First-principles data

Crystal & Space group & Case & Theory & Remark & Result \\
\hline
YScN2 & #5 & point defect v(Sc)× (site 3 of 3), 36-atom host supercell & DFT-LDA & doubtful: the moment doesn't fit the electron count, so bands are partly filled on this k-mesh & calculated largest energy gap near the Fermi level 0.289 eV; calculated HOMO-LUMO gap 0.000 eV \\
Li2AgPSe4 & #121 & - & r2SCAN+D4 & - & volume 22.8 Å³/atom \\
chalcopyrite-type zinc tin antimonide & - & - & DFT (PBEsol) & - & calculated HOMO-LUMO gap 0.029 eV \\
In2CuMnS4 & #121 & point defect v(S)×, 32-atom host supercell & r2SCAN+rVV10 & - & average DOS within approximately ±0.4 eV of the Fermi level 0.135 states/eV per atom; spin polarisation of the electronic states near the Fermi level 9.49 %; net μ_spin per cell 17.99 μ_B; maximum atom-resolved spin moment 4.308 μ_B \\
Sc3Ir2Ni(101) slab & #123 & thickness t = 12.0 Å & DFT (PBEsol) & - & electron work function 3.38 eV \\
RuO2 (ruthenium dioxide) & #12 & (001) surface, thickness t = 10.8 Å & DFT-LDA & doubtful: it includes the strain energy of another functional's geometry & γ_surf 1.27 J m-2 \\
PrTiGe & #129 & - & mBEEF & - & magnetization M 1.58 Bohr magnetons per atom \\
YCo2BGe & #107 & - & DFT (PBEsol) & - & elastic stiffness c33 158.1 GPa; elastic stiffness c44 123.1 GPa; Poisson's ratio (Voigt–Reuss–Hill average) 0.222; aggregate compressional wave velocity V_P 6.126 km s⁻¹; transverse acoustic velocity v_T in polycrystalline form 3.662 km s⁻¹; Debye characteristic temperature from elastic data 512.1 K \\
Pt4GaSn & #123 & point defect Zn(Ga), substituted fraction x = 1/4 & r2SCAN+SOC & - & average DOS within approximately ±0.4 eV of the Fermi level 0.351 states/eV per atom \\
AlNbO4 & P2/c & (001) surface, 12.2 Å film & DFT-LDA & doubtful: it includes the strain energy of another functional's geometry & γ_surf 1.75 J m-2 \\
Cs2Rb2OAt2 & I4/mmm & - & DFT (PBEsol) & - & volume 43.5 Å³/atom \\
Y2AuZn3Ga4 & #21 & point defect Cd(Ga) (site 1 of 3), substituted fraction x = 1/12 & PET-OMAD-S (machine-learned potential) & - & ΔE_sub 0.37 eV \\